DFT results

orthorhombic RbTaSe3 (space group #36) | r2SCAN+rVV10 | mass density: 5.89 g/cm3 | atomisation energy per atom: 4.59 eV atom⁻¹ | total density of states (TDOS) at EF: 0.069 per eV per atom